Q: What does r2SCAN+rVV10 give for an atomically thin sheet of TiSn2S6 (C2/m) (1L)?
A: The valence band maximum below the vacuum level is 6.71 eV.

Task: estimate the PBE+D3(BJ) result for the (110) surface of NaLiSiH6 (F-43m) (5.0 Å film).
Answer: valence band maximum below the vacuum level 4.96 eV

Task: estimate the DFT-LDA result for the (010) surface of BiSbSTe2 (Pm) (6.3 Å film).
Answer: valence band maximum below the vacuum level 4.98 eV

Q: What does DFT-LDA give for an atomically thin sheet of 4H-SnS2 (layer count 2)?
A: The valence band maximum below the vacuum level is 6.86 eV.
Experimentally, SnS2 (P-3m1) has an ionisation energy of 6.44 eV (single crystal, 300 K, slight surface contamination, possible band bending, XPS).

Q: What does DFT (PBE) give for ordered Ga0.5Al0.5As(010) surface (Pmc21) (13.8 Å slab)?
A: The valence band maximum below the vacuum level is 5.03 eV.

Task: estimate the PBE+D3 result for vacancy-ordered double perovskite Cs2SnCl6(111) surface (11.9 Å slab).
Answer: valence band maximum below the vacuum level 6.69 eV

Task: estimate the PBE+D3(BJ) result for an atomically thin sheet of ZrPCl (P3m1) (layer count 2) (remark: doubtful).
Answer: valence band maximum below the vacuum level 5.12 eV

Q: What does PBE+D3(BJ) give for a sheet of InGaSeTe (P3m1) (1 layer) (remark: doubtful)?
A: The valence band maximum below the vacuum level is 4.88 eV.

Task: estimate the DFT (r2SCAN) result for an atomically thin sheet of SnPb3O4 (I4mm) (1L) (remark: doubtful).
Answer: valence band maximum below the vacuum level 5.20 eV

Task: estimate the DFT (PBE) result for the (11-20) surface of Ga2NP (P3m1) (5.3 Å film).
Answer: valence band maximum below the vacuum level 5.40 eV

Task: estimate the DFT (r2SCAN) result for an atomically thin sheet of InGa2Al3Te6 (remark: doubtful).
Answer: valence band maximum below the vacuum level 5.29 eV

Task: estimate the DFT (PBEsol) result for Ba2LaNbO6(010) surface (C2/m) (6.1 Å slab).
Answer: valence band maximum below the vacuum level 4.65 eV

Task: estimate the DFT-LDA result for B-site Si in a sheet of BN (x_Si = 25%) (remark: doubtful).
Answer: valence band maximum below the vacuum level 4.45 eV

Q: What does DFT (PBEsol) give for S-site P in a sheet of InS (x_P = 12.5%)?
A: The valence band maximum below the vacuum level is 5.93 eV.

Task: estimate the DFT-LDA result for laurionite-type HPbOBr(100) surface (7.3 Å slab).
Answer: valence band maximum below the vacuum level 6.78 eV

Q: What does HSE06@PBE give for ordered PbSe0.5Te0.5(110) surface (P4mm) (12.7 Å slab)?
A: The valence band maximum below the vacuum level is 4.78 eV.

Task: estimate the HSE06@PBE result for a film, in (110) orientation, of GaSb (with a thickness of about 13 Å).
Answer: valence band maximum below the vacuum level 4.75 eV

Q: What does PBE+D3(BJ) give for Hg3S2Te(11-20) surface (P3m1) (8.8 Å slab)?
A: The valence band maximum below the vacuum level is 5.27 eV.

Task: estimate the DFT-LDA result for an atomically thin sheet of Pt3Se5S (R3) (1L) (remark: doubtful).
Answer: valence band maximum below the vacuum level 6.10 eV

Task: estimate the PBE+D3(BJ) result for an atomically thin sheet of Sb2SeTe2 (R3m) (1L) (remark: doubtful).
Answer: valence band maximum below the vacuum level 4.87 eV

Q: What does DFT (r2SCAN) give for InCl(001) surface (Cmcm) (13.4 Å slab)?
A: The valence band maximum below the vacuum level is 5.16 eV.

Q: What does DFT (PBE) give for t-ZrO2(100) surface (3.6 Å slab)?
A: The valence band maximum below the vacuum level is 6.23 eV.

Task: estimate the HSEsol result for InGaBP3(11-20) surface (P3m1) (7.5 Å slab).
Answer: valence band maximum below the vacuum level 5.54 eV

Q: What does PW91 give for InSb(110) surface (9.4 Å slab)?
A: The valence band maximum below the vacuum level is 4.46 eV.
When it is measured, the ionisation energy is 4.84 eV (single crystal, (110) face, 1x1 surface).

Q: What does WC give for the (11-20) surface of CuPt-ordered Ga2PAs (R3m) (8.0 Å film)?
A: The valence band maximum below the vacuum level is 5.19 eV.

Q: What does DFT-LDA give for the (100) surface of InGa2Sb3 (I-4m2) (8.8 Å film)?
A: The valence band maximum below the vacuum level is 4.58 eV.

Task: estimate the PBE0@PBE result for InGaAlN3(11-20) surface (P3m1) (9.9 Å slab).
Answer: valence band maximum below the vacuum level 6.50 eV

Q: What does PBE+D3(BJ) give for an atomically thin sheet of WMoS2Se2 (Pm) (1L)?
A: The valence band maximum below the vacuum level is 5.42 eV.

Q: What does vdW-DF-cx give for an atomically thin sheet of In4TeSeS2 (Cm) (1L) (remark: doubtful)?
A: The valence band maximum below the vacuum level is 5.56 eV.

Q: What does DFT (PBE) give for the (10-10) surface of MgZrN2 (R-3m) (3.7 Å film)?
A: The valence band maximum below the vacuum level is 3.76 eV.

Q: What does rev-vdW-DF2 give for an atomically thin sheet of ordered Sn0.75Ge0.25O (I4mm) (layer count 2) (remark: doubtful)?
A: The valence band maximum below the vacuum level is 4.83 eV.

Task: estimate the PBE0 result for the (11-20) surface of 4H-ZnS (P63mc) (5.7 Å film).
Answer: valence band maximum below the vacuum level 7.21 eV
Experiment gives ZnS (phase not stated) an ionisation energy of 7.5 eV.